Zr6MnAl2 in P-62m, No. 189 was studied in r2SCAN meta-GGA, where its plasma frequency equals 2.41 eV, its root-mean-square Fermi velocity equals 2.26 ×10⁵ m/s, its ρλ equals 20.9 ×10⁻¹⁶ Ω m², its lowest plasma frequency ω_p equals 1.86 eV, its maximum plasma energy ħω_p equals 3.23 eV and its resistivity × MFP along the best axis equals 13.2 ×10⁻¹⁶ Ω m².
Within r2SCAN meta-GGA, VMo5Al2 in P-4m2, No. 115 is found to have a plasma frequency of 3.19 eV, a root-mean-square Fermi velocity of 4.41 ×10⁵ m/s, a ρλ of 22.0 ×10⁻¹⁶ Ω m², a lowest plasma frequency ω_p of 3.11 eV, a maximum plasma energy ħω_p of 3.22 eV and a resistivity × MFP along the best axis of 21.5 ×10⁻¹⁶ Ω m².
Mn2F5 in C2/c was studied in r2SCAN+U, where its plasma frequency equals 0.93 eV, its root-mean-square Fermi velocity equals 2.07 ×10⁵ m/s, its ρλ equals 128 ×10⁻¹⁶ Ω m², its lowest plasma frequency ω_p equals 0.06 eV, its maximum plasma energy ħω_p equals 1.58 eV and its resistivity × MFP along the best axis equals 46.0 ×10⁻¹⁶ Ω m².
Rh2AuSn2 in P4/mbm, No. 127 was studied in r2SCAN meta-GGA, where its plasma frequency equals 4.29 eV, its root-mean-square Fermi velocity equals 5.07 ×10⁵ m/s, its ρλ equals 17.2 ×10⁻¹⁶ Ω m², its lowest plasma frequency ω_p equals 4.24 eV, its maximum plasma energy ħω_p equals 4.40 eV and its resistivity × MFP along the best axis equals 14.2 ×10⁻¹⁶ Ω m².
Na4P3 in Cmcm was studied in r2SCAN meta-GGA, where its plasma frequency equals 1.99 eV, its root-mean-square Fermi velocity equals 4.93 ×10⁵ m/s, its ρλ equals 62.0 ×10⁻¹⁶ Ω m², its lowest plasma frequency ω_p equals 0.40 eV, its maximum plasma energy ħω_p equals 3.18 eV and its resistivity × MFP along the best axis equals 24.0 ×10⁻¹⁶ Ω m².
Within r2SCAN meta-GGA, ScNi5B2 in Immm, No. 71 is found to have a plasma frequency of 4.33 eV, a root-mean-square Fermi velocity of 3.57 ×10⁵ m/s, a ρλ of 10.3 ×10⁻¹⁶ Ω m², a lowest plasma frequency ω_p of 3.17 eV, a maximum plasma energy ħω_p of 5.15 eV and a resistivity × MFP along the best axis of 7.81 ×10⁻¹⁶ Ω m².
Within r2SCAN meta-GGA, Ba6IrPt2Au in R3, No. 146 is found to have a plasma frequency of 2.05 eV, a root-mean-square Fermi velocity of 3.46 ×10⁵ m/s, a ρλ of 43.0 ×10⁻¹⁶ Ω m², a lowest plasma frequency ω_p of 1.87 eV, a maximum plasma energy ħω_p of 2.37 eV and a resistivity × MFP along the best axis of 33.2 ×10⁻¹⁶ Ω m².
Within r2SCAN meta-GGA, LaPd4Si12 in Im-3, No. 204 is found to have a plasma frequency of 3.85 eV, a root-mean-square Fermi velocity of 4.31 ×10⁵ m/s and a ρλ of 16.1 ×10⁻¹⁶ Ω m².
Within r2SCAN meta-GGA, Y3Pd4Zn2 in C2/m is found to have a plasma frequency of 3.90 eV, a root-mean-square Fermi velocity of 4.59 ×10⁵ m/s, a ρλ of 15.8 ×10⁻¹⁶ Ω m², a lowest plasma frequency ω_p of 3.23 eV, a maximum plasma energy ħω_p of 4.51 eV and a resistivity × MFP along the best axis of 12.1 ×10⁻¹⁶ Ω m².
Within r2SCAN meta-GGA, SrY2Sn9 in P4/mmm, No. 123 is found to have a plasma frequency of 6.28 eV, a root-mean-square Fermi velocity of 9.12 ×10⁵ m/s, a ρλ of 12.1 ×10⁻¹⁶ Ω m², a lowest plasma frequency ω_p of 6.27 eV, a maximum plasma energy ħω_p of 6.29 eV and a resistivity × MFP along the best axis of 11.9 ×10⁻¹⁶ Ω m².
MoRu3 in Imm2, No. 44 was studied in r2SCAN meta-GGA, where its plasma frequency equals 6.79 eV, its root-mean-square Fermi velocity equals 5.48 ×10⁵ m/s, its ρλ equals 6.19 ×10⁻¹⁶ Ω m², its lowest plasma frequency ω_p equals 6.33 eV, its maximum plasma energy ħω_p equals 7.02 eV and its resistivity × MFP along the best axis equals 5.58 ×10⁻¹⁶ Ω m².
U2Rh2Sn in P4/mbm, No. 127 was studied in r2SCAN meta-GGA, where its plasma frequency equals 1.69 eV, its root-mean-square Fermi velocity equals 1.49 ×10⁵ m/s, its ρλ equals 31.1 ×10⁻¹⁶ Ω m², its lowest plasma frequency ω_p equals 1.62 eV, its maximum plasma energy ħω_p equals 1.82 eV and its resistivity × MFP along the best axis equals 24.6 ×10⁻¹⁶ Ω m².
Mn3RuN in Pmmm, No. 47 was studied in r2SCAN meta-GGA, where its plasma frequency equals 2.77 eV, its root-mean-square Fermi velocity equals 2.53 ×10⁵ m/s, its ρλ equals 17.7 ×10⁻¹⁶ Ω m², its lowest plasma frequency ω_p equals 1.82 eV, its maximum plasma energy ħω_p equals 3.86 eV and its resistivity × MFP along the best axis equals 9.66 ×10⁻¹⁶ Ω m².
Nb2VMo2 in R-3m was studied in r2SCAN meta-GGA, where its plasma frequency equals 5.90 eV, its root-mean-square Fermi velocity equals 5.40 ×10⁵ m/s, its ρλ equals 8.22 ×10⁻¹⁶ Ω m², its lowest plasma frequency ω_p equals 5.87 eV, its maximum plasma energy ħω_p equals 5.92 eV and its resistivity × MFP along the best axis equals 7.87 ×10⁻¹⁶ Ω m².
Within r2SCAN meta-GGA, Y2NiRh2 in Immm is found to have a plasma frequency of 3.25 eV, a root-mean-square Fermi velocity of 4.05 ×10⁵ m/s, a ρλ of 20.3 ×10⁻¹⁶ Ω m², a lowest plasma frequency ω_p of 2.72 eV, a maximum plasma energy ħω_p of 3.95 eV and a resistivity × MFP along the best axis of 14.8 ×10⁻¹⁶ Ω m².
Within r2SCAN meta-GGA, AuGe13Si17P in P1 is found to have a plasma frequency of 1.00 eV, a root-mean-square Fermi velocity of 2.65 ×10⁵ m/s, a ρλ of 152 ×10⁻¹⁶ Ω m², a lowest plasma frequency ω_p of 0.51 eV, a maximum plasma energy ħω_p of 1.47 eV and a resistivity × MFP along the best axis of 77.8 ×10⁻¹⁶ Ω m².
NbCoRuAl in F-43m, No. 216 was studied in r2SCAN meta-GGA, where its plasma frequency equals 2.89 eV, its root-mean-square Fermi velocity equals 3.64 ×10⁵ m/s and its ρλ equals 21.9 ×10⁻¹⁶ Ω m².
Within r2SCAN meta-GGA, Fe2AsTe3 in Pm, No. 6 is found to have a plasma frequency of 1.85 eV, a root-mean-square Fermi velocity of 3.89 ×10⁵ m/s, a ρλ of 58.5 ×10⁻¹⁶ Ω m², a lowest plasma frequency ω_p of 1.29 eV, a maximum plasma energy ħω_p of 2.30 eV and a resistivity × MFP along the best axis of 40.4 ×10⁻¹⁶ Ω m².
Y3RhIr2Zn3 in P-62m, No. 189 was studied in r2SCAN meta-GGA, where its plasma frequency equals 3.76 eV, its root-mean-square Fermi velocity equals 5.00 ×10⁵ m/s, its ρλ equals 18.6 ×10⁻¹⁶ Ω m², its lowest plasma frequency ω_p equals 3.68 eV, its maximum plasma energy ħω_p equals 3.93 eV and its resistivity × MFP along the best axis equals 15.0 ×10⁻¹⁶ Ω m².
Within r2SCAN meta-GGA, Au2InGa3 in P-4m2, No. 115 is found to have a plasma frequency of 7.30 eV, a root-mean-square Fermi velocity of 11.8 ×10⁵ m/s, a ρλ of 11.4 ×10⁻¹⁶ Ω m², a lowest plasma frequency ω_p of 7.26 eV, a maximum plasma energy ħω_p of 7.32 eV and a resistivity × MFP along the best axis of 11.3 ×10⁻¹⁶ Ω m².
Within r2SCAN meta-GGA, Y3ZnGa3Sn2 in P-62m, No. 189 is found to have a plasma frequency of 3.09 eV, a root-mean-square Fermi velocity of 4.77 ×10⁵ m/s, a ρλ of 26.8 ×10⁻¹⁶ Ω m², a lowest plasma frequency ω_p of 2.96 eV, a maximum plasma energy ħω_p of 3.15 eV and a resistivity × MFP along the best axis of 26.3 ×10⁻¹⁶ Ω m².
Ba2RhIn in Cm, No. 8 was studied in r2SCAN+rVV10, where its plasma frequency equals 2.83 eV, its root-mean-square Fermi velocity equals 3.41 ×10⁵ m/s, its ρλ equals 24.2 ×10⁻¹⁶ Ω m², its lowest plasma frequency ω_p equals 2.42 eV, its maximum plasma energy ħω_p equals 3.36 eV and its resistivity × MFP along the best axis equals 18.5 ×10⁻¹⁶ Ω m².
Within r2SCAN+rVV10, K3Ce3InSe8 in R-3m, No. 166 is found to have a plasma frequency of 0.11 eV, a root-mean-square Fermi velocity of 0.10 ×10⁵ m/s, a ρλ of 562 ×10⁻¹⁶ Ω m², a lowest plasma frequency ω_p of 0.01 eV, a maximum plasma energy ħω_p of 0.13 eV and a resistivity × MFP along the best axis of 383 ×10⁻¹⁶ Ω m².
K2FeIrO6 in Fm-3m, No. 225 was studied in r2SCAN+U, where its plasma frequency equals 1.75 eV, its root-mean-square Fermi velocity equals 1.81 ×10⁵ m/s and its ρλ equals 30.9 ×10⁻¹⁶ Ω m².
MgPd6Ag5 in Cmmm was studied in r2SCAN meta-GGA, where its plasma frequency equals 5.98 eV, its root-mean-square Fermi velocity equals 7.57 ×10⁵ m/s, its ρλ equals 11.6 ×10⁻¹⁶ Ω m², its lowest plasma frequency ω_p equals 5.58 eV, its maximum plasma energy ħω_p equals 6.18 eV and its resistivity × MFP along the best axis equals 10.4 ×10⁻¹⁶ Ω m².
Within r2SCAN meta-GGA, Zr3Au4Al2 in C2/m, No. 12 is found to have a plasma frequency of 4.27 eV, a root-mean-square Fermi velocity of 5.50 ×10⁵ m/s, a ρλ of 15.5 ×10⁻¹⁶ Ω m², a lowest plasma frequency ω_p of 3.07 eV, a maximum plasma energy ħω_p of 5.96 eV and a resistivity × MFP along the best axis of 8.36 ×10⁻¹⁶ Ω m².
Cr4SbSe8 in R-3m, No. 166 was studied in r2SCAN meta-GGA, where its plasma frequency equals 1.37 eV, its root-mean-square Fermi velocity equals 1.98 ×10⁵ m/s, its ρλ equals 60.6 ×10⁻¹⁶ Ω m², its lowest plasma frequency ω_p equals 0.89 eV, its maximum plasma energy ħω_p equals 1.55 eV and its resistivity × MFP along the best axis equals 47.3 ×10⁻¹⁶ Ω m².
La5Bi4Sb in I4/m, No. 87 was studied in r2SCAN+rVV10, where its plasma frequency equals 1.02 eV, its root-mean-square Fermi velocity equals 4.26 ×10⁵ m/s and its ρλ equals 209 ×10⁻¹⁶ Ω m².
Within r2SCAN meta-GGA, SrAg2SnGe in I4mm, No. 107 is found to have a plasma frequency of 5.33 eV, a root-mean-square Fermi velocity of 9.23 ×10⁵ m/s, a ρλ of 16.2 ×10⁻¹⁶ Ω m², a lowest plasma frequency ω_p of 4.83 eV, a maximum plasma energy ħω_p of 6.21 eV and a resistivity × MFP along the best axis of 12.3 ×10⁻¹⁶ Ω m².
Within r2SCAN meta-GGA, Sc3Fe in Immm, No. 71 is found to have a plasma frequency of 2.41 eV, a root-mean-square Fermi velocity of 2.37 ×10⁵ m/s, a ρλ of 21.4 ×10⁻¹⁶ Ω m², a lowest plasma frequency ω_p of 1.40 eV, a maximum plasma energy ħω_p of 3.25 eV and a resistivity × MFP along the best axis of 12.1 ×10⁻¹⁶ Ω m².
La3Ni2PdSn3 in P-62m, No. 189 was studied in r2SCAN meta-GGA, where its plasma frequency equals 2.09 eV, its root-mean-square Fermi velocity equals 3.65 ×10⁵ m/s, its ρλ equals 42.6 ×10⁻¹⁶ Ω m², its lowest plasma frequency ω_p equals 1.66 eV, its maximum plasma energy ħω_p equals 2.75 eV and its resistivity × MFP along the best axis equals 22.5 ×10⁻¹⁶ Ω m².
Within r2SCAN meta-GGA, Y3P2 in Pnma, No. 62 is found to have a plasma frequency of 1.55 eV, a root-mean-square Fermi velocity of 2.10 ×10⁵ m/s, a ρλ of 46.4 ×10⁻¹⁶ Ω m², a lowest plasma frequency ω_p of 1.14 eV, a maximum plasma energy ħω_p of 1.96 eV and a resistivity × MFP along the best axis of 30.4 ×10⁻¹⁶ Ω m².